Simulation summary

## hydroxyl-terminated monoclinic HfO2(-111) with 2.3 terminal and 2.3 bridged OH per nm², band of the bend of CH bonded to two C and Ru (mixed with the C-C stretch of CH bonded to two C and Ru; the 4th highest in wavenumber of 6 such; 2 modes per cell) at the reacting site after the step O-H* + RuCp2 → O-Ru(C5H5)* + CpH, cell covering 1.3 square nanometres
r2SCAN+rVV10 results
remark: not checked against measurements; the product may have lower forms
IR intensity per cell with the field normal to the surface: 0.9 km/mol